r2SCAN, harmonic run on L12 In3Sc finished: lowest optical phonon at Γ (negative if imaginary) by r2SCAN = 89 cm⁻¹, highest phonon at Γ without the LO shift by r2SCAN = 191 cm⁻¹, lowest phonon among the waves that double the cell (negative if imaginary) by r2SCAN = 55 cm⁻¹, most imaginary phonon (negative, or 0 if there is none) by r2SCAN = 0 cm⁻¹, top of the phonon spectrum by r2SCAN = 197 cm⁻¹, mean phonon frequency by r2SCAN = 112 cm⁻¹